| compound | case | method | remark | result |
|---|---|---|---|---|
| loss of one H atom from adsorbed CH3C(CH2)OH to the Ru(10-15) surface, leaving CH3C(CH)OH* and H* | - | r2SCAN+rVV10//rev-vdW-DF2 | the same calculation in rev-vdW-DF2 missed its lab check | activation barrier from the adsorbed reactant 0.48 eV; energy of the transition state relative to the gas-phase reactant -1.75 eV |
| *MoO2Cl2 → *MoO2Cl + *Cl on Mo(110) predosed with chlorine to 5.3 atoms nm⁻² | supercell area of 1.12 nm² | optB88-vdW//rev-vdW-DF2 | the same calculation in rev-vdW-DF2 missed its lab check on clean surfaces' barriers; the layer rearranges into a higher form than its reference, and a lower one may exist; an adsorbed state may be short-lived; it may split as it lands | activation barrier from the adsorbed reactant 0.21 eV |